Calculated properties

Mg5ZnO6 (P2/m) by PBE => theoretical band-gap energy 3.4 eV
Pd2Si (P63/mmc) by PBE (remark: doubtful: it includes the strain energy of another functional's geometry) => formation energy -0.4 eV atom⁻¹ [observed: Pd2Si (P-62m): formation enthalpy -240.2 kJ/mol]
antimony selenide (Pnma, No. 62), +1% [010] uniaxial strain by PBE+D3(BJ) => hole effective mass m$_{h}$* harmonically averaged over directions 0.408 m_e, energy difference ΔE with respect to the unstrained lattice 0.512 meV per atom, applied uniaxial stress (σ > 0 for tension) 0.633 GPa
rutile cobalt(II) fluoride, +2.25% shear, axes [100] and [001] by PBEsol => nearest-neighbor distance averaged over all atoms 1.977 Å, minimum first-shell coordination distance d$_{min}$ of Co 1.977 Å, longest Co–neighbour distance in the first coordination sphere 2.054 Å
PtNi2 (I4/mmm), on the lattice of FeNi2 by LAK => net spin moment 0.6 Bohr magnetons per atom
Mn$_{5}$MgS$_{3}$Se$_{3}$ (P3m1, No. 156), biaxially strained by -3% in the (10$\bar{1}$0) plane by PBE => volume per atom 24 Å³/atom
magnesium cadmium zinc oxide (Mg$_{4}$CdZnO$_{6}$) (P2/m, No. 10) by PBEsol => bulk modulus B$_{0}$ 159 GPa
ordered Sn$_{0.25}$Si$_{0.75}$O$_{2}$ (Fmm2, No. 42), 4 GPa by LDA (remark: doubtful) => hole effective mass m$_{h}$* harmonically averaged over directions 2.056 m_e